Rh7V [Fm-3m] / HSE06 / theoretical band gap: 0.00 eV
AuPtScMg [F-43m], fixed MgScPtCu cell / r²SCAN / mean distance to the nearest neighbour: 2.769 Å / mean distance from the Au site to its 8 nearest neighbours: 2.769 Å
BeZnTe2 [I-42d] / HISS / volume: 25.2 Å³ per atom
HfSnSi2O8 [Cmmm] / LDA / mean electron effective mass: 0.43 electron masses
Sc3LaO6 [R3] / HSE06 / theoretical smallest direct gap: 6.102 eV
TaLi3Se2Te2 [Cmm2], under uniaxial strain of -0.75% in the [010] direction / HSE06 / theoretical smallest direct gap: 3.121 eV
Al2ZnNiEu [I4mm] / HSE06 / bulk modulus: 66 GPa
TiCoSi [P-62m] / r²SCAN / theoretical band gap: 0.00 eV
strontium disulfide [I4/mcm], at a pressure of 4.5 GPa / HSE12 / volume: 22.2 Å³ per atom
Hg8S6TeSe [Pm] / r²SCAN / density: 7.550 g/cm³ / mean distance to the nearest neighbour: 2.588 Å / lattice constant a: 6.985 Å / lattice constant b: 8.529 Å / lattice constant c: 7.397 Å / β of the conventional cell: 90.08 °
Sr2AlBiO6 [I4/m] / HLE16 (remark: doubtful) / hole mass (harmonic mean over directions): 1.706 m_e
CdCaO2 [Pnma] / PBEsol / formation energy: -1.99 eV per atom
HgK2SiSSe3 [Cm] / HSE06 (remark: without LO-TO splitting) / highest zone-center phonon frequency: 501 cm⁻¹
ZnLiPt [I4mm], fixed PtAuZn cell / LDA / density of states within about 0.2 eV of the Fermi level: 0.257 states/eV per atom / mean Fermi velocity: 8.526 10⁵ m/s
Ni4PdCo [P3m1] / WC / net magnetic moment: 0.76 μB per atom
ZrSeTe [C2/m], +1.6% [100] uniaxial strain, lateral dimensions fixed / LDA / density of states within about 0.2 eV of the Fermi level: 0.169 states/eV per atom